Simulation summary

1. orthorhombic ThWB₄ (Cmmm): GGA-PBEsol density of states within about 0.4 eV of the Fermi level 0.304 states/eV per atom
2. rhombohedral GeSiCSn (R3m): AM05 density of states within about 0.4 eV of the Fermi level 0.064 states/eV per atom
3. Nb6AlIn (Pm-3): rSCAN density of states within about 0.4 eV of the Fermi level 1.174 states/eV per atom
4. A15 Nb₃Ir, Pd_Ir, site fraction 1/8: r²SCAN density of states within about 0.4 eV of the Fermi level 0.708 states/eV per atom